Computed values

Hf_{Zr} in ZrPd₆In (P4/mmm) (1 in 4) was studied in DFT (PBEsol) (remark: doubtful: the average over energy may be far from the value at the Fermi level itself, and can even change the other way), where its N(E) within ~0.4 eV of EF equals 0.464 states/eV per atom.
Rh₃Al (P4/mbm) was studied in hybrid DFT (HSE06), where its N(E) within ~0.4 eV of EF equals 0.533 states/eV per atom.
A sheet of ZrTi3Se8 (R-3m) (2 layers) was studied in r2SCAN-L, where its work function φ equals 5.37 eV.
Within DFT (r2SCAN), a HfPdAgAl(110) slab (F-43m) (6.8 Å film) is found to have a surface energy per unit area of 1.53 J m⁻².
A neutral F vacancy (site 4 of 6) in CsSnGaF6 (P1) (27-atom cell) was studied in hybrid DFT (HSE06), where its calculated largest spacing between adjacent energy levels near the Fermi level equals 2.038 eV, its calculated electronic gap between occupied and empty levels equals 1.722 eV, its net magnetic moment of the simulation cell (spin only) equals 1 μ_B and its highest spin moment of any atom equals 0.107 μ_B.
a CaP₄(010) slab (P2₁/c) (5.2 Å film) was studied in DFT-LDA, where its IP equals 5.22 eV.
Within DFT (PBEsol), Cs_{Rb} in Rb₂ZrBr₆ (I4/m) (1 in 8) is found to have a substitution energy E_sub of -0.23 eV.
Cd_{Cu} in La₈CoCu₂ (C2/m) (1 in 6) was studied in BEEF-vdW (remark: doubtful: it includes the strain energy of another functional's geometry), where its substitution energy E_sub equals 0.10 eV.
Within PET-OMat-S (machine-learned potential), In_{Ga}[0] in InGaMgO₄ (R3m) (28-atom cell, from the pure elements) is found to have a formation energy E_f of 1.27 eV.
Within HSE06+D3, OsHBr6 (C2/m) is found to have an a of 6.871 Å, a cell parameter along the b axis of 11.64 Å, a c lattice constant of 6.507 Å, a density ρ of 4.650 g cm⁻³, a mean nearest-neighbor separation of 2.152 Å and an angle between the a and c axes of the conventional cell of 113.0 deg.
Within hybrid DFT (HSE06), the (100) surface of CdZnS2 (Pmn21) (7.9 Å film) is found to have a surface energy per unit area of 0.35 J m⁻².
Within DFT (PBEsol), a neutral Nb-on-Zr antisite in ZrNbGa (P4/nmm) (24-atom cell) is found to have a N(E) within ~0.4 eV of EF of 0.765 states/eV per atom.
Within hybrid DFT (HSE06), Ni substituting for Cu in AuCuGa2O4 (P-6m2) (1 in 4) is found to have a substitution energy E_sub of 0.01 eV.
Within WC, O_{F} (site 3 of 3) in BaSn₂F₅I (Pmma) (1 in 20) (remark: doubtful: the moment doesn't fit the electron count, so bands are partly filled on this k-mesh) is found to have a calculated largest spacing between adjacent energy levels near the Fermi level of 2.220 eV and a calculated electronic gap between occupied and empty levels of 0.000 eV.
Within DFT (PBEsol), SrZnGa₂ (Cmcm) (remark: without LO-TO splitting) is found to have a maximum zone-center phonon frequency (no LO-TO splitting) of 201 cm-1.
Pd_{Ta}[0] in HfTaPd₆ (P6₃/mmc) (48-atom cell) was studied in hybrid DFT (HSE06), where its N(E) within ~0.4 eV of EF equals 0.196 states/eV per atom.
Within DFT (PBEsol), Cᵢ[0] in Ta₂V₂CN₃ (P3m1) (32-atom cell) is found to have a N(E) within ~0.4 eV of EF of 0.562 states/eV per atom.
a BaAuO₂(11-20) slab (R-3m) (10.4 Å film) was studied in SG4 (remark: doubtful: it includes the strain energy of another functional's geometry), where its surface energy per unit area equals 0.34 J m⁻².
Within HSE12, Mg substituting for Cu in CuSbF6 (P-31c) (1 in 6) is found to have a N(E) within ~0.4 eV of EF of 0.057 states/eV per atom.
Cs₃RbAu₂Sb₂ (Pm) was studied in hybrid DFT (HSE06), where its calculated largest spacing between adjacent energy levels near the Fermi level equals 1.617 eV and its calculated electronic gap between occupied and empty levels equals 1.617 eV.
Within DFT (r2SCAN), V_{N}[0] (site 1 of 3) in YScN₂ (C2) (36-atom cell) is found to have an average displacement of first-nearest-neighbor atoms away from the defect site of 0.088 Å and a largest displacement magnitude among host-lattice atoms of 0.128 Å.
A sheet of BiScTe3 (R3m) (1 layer) was studied in HSE06+D3, where its calculated smallest direct gap equals 0.948 eV.
MgNi₂AsO₆ (R3) was studied in DFT (r2SCAN), where its N(E) within ~0.4 eV of EF equals 0.223 states/eV per atom, its spin polarisation near the Fermi level equals 99.68 % and its highest spin moment of any atom equals 1.473 μ_B.
The (100) surface of In4SbSe3 (I4/mmm) (8.8 Å film) was studied in DFT (r2SCAN), where its calculated energy band gap equals 0.00 eV.
Mg₂Sc₄Sn₃Si (Amm2) was studied in DFT (r2SCAN), where its N(E) within ~0.4 eV of EF equals 0.427 states/eV per atom and its mixing enthalpy with respect to P4/mbm MgSc₂Sn₂ and P4/mbm MgSc₂Si₂ equals 23.29 meV per atom.
Within DFT (r2SCAN), Ti₂RuSi₂ (P4/mbm) is found to have an average volume per atom of 14.5 Å^3/atom.
Within DFT (PBEsol), a Na₂BaSiSe₄(100) slab (I-42m) (3.7 Å film) is found to have a calculated energy band gap of 1.93 eV.
Within hybrid DFT (HSE06), Ca_{Ba} (17-fold site) in Ba₃Ag₈Ga₃ (P-1) (1 in 6) is found to have a substitution energy E_sub of -0.18 eV.
Within vdW-DF-cx, Nb_{Cd} in CdSe (cadmium selenide) (Fm-3m) (1 in 16) (remark: doubtful: it includes the strain energy of another functional's geometry) is found to have a substitution energy E_sub of 0.52 eV.
The (110) surface of FeCo5 (P4/mmm) (5.2 Å film) was studied in DFT (r2SCAN), where its calculated energy band gap equals 0.00 eV.
a Ca₃Au₂AgIn₃(10-10) slab (P-62m) (20.5 Å film) was studied in hybrid DFT (HSE06) (remark: doubtful), where its N(E) within ~0.2 eV of EF equals 0.371 states/eV per atom.
Within r2SCAN+rVV10, Mn_{Si} in chalcopyrite magnesium silicon arsenide (I-42d) (1 in 8) is found to have a substitution energy E_sub of 1.01 eV.